Computed values

crystal  symmetry  case  method  result
CrKCs$_2$Br$_6$(110) surface  Fm-3m, No. 225  t$_{film}$ = 15.7 Å  HSE12  conduction band minimum below the vacuum level 3.68 eV
Mn$_2$ScYCSi$_2$  Cm, No. 8  substitutional Ni impurity at the Mn site (site 1 of 2), substituted fraction x = 1/8  HSEsol  electronic DOS in a window of about ±0.4 eV centered on the Fermi energy 0.406 states/eV per atom; spin polarisation in the vicinity of the Fermi level 14.12 %; M$_{tot}$ per cell 16.49 μ_B; maximum site-projected spin moment 2.751 μ_B